* ordered Na0.5Li0.5Ta0.5Nb0.5O3 (R3), (11-20) plane strained biaxially by -1.5%: DFT (PBE) energy relative to the unstrained cell 4.002 meV/atom, mean in-plane stress, positive in tension -3.466 GPa
* WReS2Se2 (P-6m2), under 2 GPa: PBE+D3(BJ) volume 18.0 Å³ per atom
* ordered WSe1.5Te0.5 (Imm2), Imm2-ordered, unlike-pair fraction 36%: HSEsol calculated smallest direct gap 1.293 eV
* ordered AlP0.5As0.25Sb0.25 (P-42m): DFT-LDA elastic constant C33 113.7 GPa, elastic constant C44 53.92 GPa, Poisson's ratio (Hill average) 0.262, Vickers hardness (empirical estimate) 6.392 GPa, longitudinal speed of sound in a polycrystal 6.233 km/s, transverse speed of sound in a polycrystal 3.538 km/s
* SrHBr (P4/nmm): GW (G₀W₀@PBE) calculated smallest direct gap 5.634 eV
* strontium ruthenium niobium oxide Sr2RuNbO6 (P4/mmm): MACE-MPA-0 (machine-learned potential) bulk modulus 153 GPa
* Zr2IrRuNi2Si4 (C222): PET-OMat-S (machine-learned potential) lowest optical phonon at the zone centre (negative if imaginary) 81.57 cm⁻¹
* ordered Mg0.25Cd0.5Hg0.25Te (Pm): SevenNet-0+D3(BJ) (machine-learned potential) volume 34.5 Å³ per atom
* In3NPAs (P3m1): PET-MAD-S 1.6 (machine-learned potential) elastic constant C44 25.85 GPa
* CoPd2Ni intermetallic (P2/m): EAM (force field) shear modulus (Hill average) 56.21 GPa, Young's modulus (Hill average) 152.2 GPa, Poisson's ratio (Hill average) 0.353, longitudinal speed of sound in a polycrystal 4.886 km/s, transverse speed of sound in a polycrystal 2.326 km/s, elastic Debye temperature 329.6 K
* tantalum selenide Ta2Se5 (Cmmm): HSE03 calculated band gap 0.00 eV
* ordered In0.5Ga0.5Se, two-dimensional (2D) nanosheet, both in-plane lattice constants changed by +3%: BLYP ionization energy 5.53 eV
* TiP2S6 (Fdd2): DFT (PBEsol) hole mass (harmonic mean over directions) 1.359 m_e
* In2GaTe2Se (Immm): PBEsol+D3(BJ) density of states within about 0.2 eV of the Fermi level 0.365 states/eV per atom
* lutetium lanthanum iridium boride LuLaIr6B4 (P6/mmm): SCAN calculated band gap 0.00 eV
* cadmium iodide CdI2, two-dimensional (2D) nanosheet: DFT (PBE) lowest optical phonon at the zone centre (negative if imaginary) 44.70 cm⁻¹
* SnGeSi4N8 (Pm): mBJ calculated smallest direct gap 3.809 eV
* ordered Zr0.2Ti0.8N (R-3m), (0001) plane strained biaxially by +0.8%: MACE-MPA-0 (machine-learned potential) energy relative to the unstrained cell 1.805 meV/atom, mean in-plane stress, positive in tension 3.553 GPa
* CoNiAl2 (P21): DFT-LDA density of states within about 0.2 eV of the Fermi level 0.767 states/eV per atom
* Ge2C (Imm2): DFT (PBEsol) density of states within about 0.2 eV of the Fermi level 0.062 states/eV per atom
* hcp Cu (P63/mmc), (11-20) plane strained biaxially by +3%: GFN1-xTB (tight binding) (remark: without LO-TO splitting) highest zone-center phonon 120 cm⁻¹
* ordered InTa0.5Nb0.5O4 (I-4m2): DFT-LDA calculated smallest direct gap 2.672 eV
* indium selenide InSe, two-dimensional (2D) nanosheet, both in-plane lattice constants changed by -0.75%: MS2 ionization energy 6.22 eV
* GaScO3 (R32): MACE-MPA-0 (machine-learned potential) elastic constant C44 68.36 GPa, Poisson's ratio (Hill average) 0.311, longitudinal speed of sound in a polycrystal 7.536 km/s, transverse speed of sound in a polycrystal 3.943 km/s, elastic Debye temperature 590.6 K
* lithium gallium nitride Li3GaN2 (I41/amd): DFT (PBEsol) calculated band gap 1.72 eV; vs measured: Li3GaN2 (Li3AlN2 type, Ia-3): optical gap = 4.15 eV (298 K, optical absorbance and photoacoustic)
* LaSc2S4I (P4/mmm), on the lattice of LaSc2S4Br: DFT (r2SCAN) calculated band gap 0.98 eV
* GePbCSn (Pmm2): SevenNet-0 (machine-learned potential) (remark: doubtful: it relaxed to a cell whose proportions differ from the given one's by over 8%; without LO-TO splitting) highest zone-center phonon 492 cm⁻¹
* ordered Ga1.5Al0.5NP (P3m1): PET-OMat-S (machine-learned potential) bulk modulus 98 GPa
* LiMg14Sn intermetallic (Amm2): DFT (PBEsol) lattice constant a 10.19 Å, lattice constant b 6.338 Å, lattice constant c 10.99 Å, density 2.180 g/cm³, mean distance to the nearest neighbour 3.122 Å
* RuNi3Ge2Si2 (Pm): MACE-MPA-0 (machine-learned potential) volume 13.3 Å³ per atom
* MnTe (P63/mmc), at 2 GPa: DFT (PBEsol) mean Fermi velocity 3.132 10⁵ m/s, largest spin moment on one atom 3.560 μB; vs measured: MnTe (NiAs type, P63/mmc) at ambient pressure: ordered moment = 5 μB (for Mn)
* hafnium zirconium nitride HfZr2N3 (Cm): PET-OMAD-S (machine-learned potential) lowest optical phonon at the zone centre (negative if imaginary) 125.6 cm⁻¹